Crystal  Symmetry  Case  Method  Remark  Result
ordered Hf$_{0.5}$Zr$_{0.5}$O$_{2}$  Pc  complex formed by strontium replacing hafnium and fluorine replacing oxygen, polar orthorhombic polymorph, (001) planes occupied alternately by hafnium and zirconium, net charge 0, electron spin 1/2, at the oxygen position averaging 2.11 Å from 2 Hf and 1 Zr, symmetry close to C1  PBEsol on HSE06 geometries  this charge is never the stable one; the defect's images may have set the spin's place  total spin population on the F atoms 0.00 electrons; total spin population on the Hf atoms -0.02 electrons; total spin population on the O atoms 1.02 electrons; total spin population on the Sr atoms 0.01 electrons; total spin population on the Zr atoms -0.01 electrons
monoclinic HfO$_{2}$  P2$_{1}$/c  complex formed by interstitial fluorine and niobium replacing hafnium, q = -2, S = 1, approximate C1 symmetry  PBEsol on HSE06 geometries  -  total spin population on the F atoms 0.01 electrons; total spin population on the Hf atoms 0.20 electrons; total spin population on the Nb atoms 1.30 electrons; total spin population on the O atoms 0.48 electrons
α-quartz SiO$_{2}$  -  complex formed by interstitial fluorine and sulfur replacing oxygen, spin-1/2 center with charge 0 and roughly C1 symmetry  r2SCAN on HSE06 geometries  -  total spin population on the F atoms 0.00 electrons; total spin population on the O atoms 0.18 electrons; total spin population on the S atoms 0.81 electrons; total spin population on the Si atoms 0.01 electrons